Calculated properties

## Cd3CuRb4F12 (space group I4/mmm)
r²SCAN results
m* of holes parallel to the (001) plane: 2.8 m_0
hole effective mass along c: 9.3 m_0

## InPS4 (space group P-1)
r2SCAN+rVV10 results
effective mass of holes in a direction inclined at 23° to [1−11]: 1.2 m_0
effective mass of holes in a direction inclined at 15° to [111]: 2.1 m_0
effective mass of holes in a direction inclined at 11° to [10−1]: 4.8 m_0

## MgS (space group P6_3/m)
r2SCAN+rVV10 results
m* of holes parallel to the (001) plane: 5.3 m_0
hole effective mass along c: 3.7 m_0

## FeBaO2Br (space group C2/m)
r2SCAN+U results
b-axis hole effective mass: 3.1 m_0
hole effective mass along a: 39 m_0

## C4H8N6 (space group P21/c)
r2SCAN+rVV10 results
b-axis hole effective mass: 2.9 m_0
valence-band hole effective mass at an angle of 2° to the reciprocal axis a*: 12 m_0
mh* (2° from c): 22 m_0

## Mo2Cs3O6F3 (space group P6_3/mmc)
r²SCAN results
m* of holes parallel to the (001) plane: 8.8 m_0
hole effective mass along c: 8.7 m_0

## Li2CaGeO4 (space group I-42m)
r²SCAN results
m* of holes parallel to the (001) plane: 2.8 m_0
hole effective mass along c: 2.9 m_0

## MnNa3H8 (space group I-42m)
r²SCAN results
m* of holes parallel to the (001) plane: 5.1 m_0

## NaAcSe2 (space group R-3m)
r2SCAN+rVV10 results
m* of holes parallel to the (001) plane: 2.2 m_0
hole effective mass along c: 0.81 m_0

## Ra3Hf2O7 (space group I4/mmm)
r²SCAN results
m* of holes parallel to the (001) plane: 3.0 m_0
hole effective mass along c: 1.1 m_0

## TlHgV2Br8 (space group P1)
r2SCAN+U+rVV10 results
effective mass of holes in a direction inclined at 16° to [01−1]: 0.90 m_0
effective mass of holes in a direction inclined at 6° to [011]: 2.5 m_0
valence-band hole effective mass at an angle of 4° to the reciprocal axis a*: 19 m_0

## RbBr2F11 (space group I4/mcm)
r²SCAN results
m* of holes parallel to the (001) plane: 26 m_0
hole effective mass along c: 24 m_0

## Cr2Tl3Cl9 (space group P6_3/mmc)
r2SCAN+U+rVV10 results
m* of holes parallel to the (001) plane: 5.8 m_0
hole effective mass along c: 9.8 m_0

## HfNiCsS3 (space group P-1)
r²SCAN results
effective mass of holes in a direction inclined at 7° to [11−1]: 0.97 m_0
valence-band hole effective mass at an angle of 13° to the reciprocal axis a*: 2.6 m_0

## Sr3N2 (space group R-3c)
r²SCAN results
m* of holes parallel to the (001) plane: 2.5 m_0
hole effective mass along c: 2.8 m_0

## RbLiHfO3 (space group Cmcm)
r²SCAN results
hole effective mass along a: 2.3 m_0
hole effective mass along c: 5.2 m_0
b-axis hole effective mass: 18 m_0